DFT results

With PBEsol, we obtain for AuBiOTe [Cmme, no. 67] (at 3 GPa) an average volume per atom of 20 Å³/atom.

Calculations on Li2TlAsCl6 [R-3, no. 148] with GW (G0W0@HSE06) yield a calculated E_gap of 4.8 eV.

With r2SCAN, we obtain for cubic perovskite cesium magnesium chloride an average ε_∞ of 2.858, a n_avg (long-wavelength limit, mean over directions) of 1.690 and a Δn (n_e − n_o) of 0.000.

Calculations on Ba2OsBiO6 (barium osmium bismuth oxide) [R-3, no. 148] (+0.75% uniaxial strain along [1-100]) with LDA (remark: not the ground state) yield a largest atomic spin magnetic moment of 1.783 μ_B.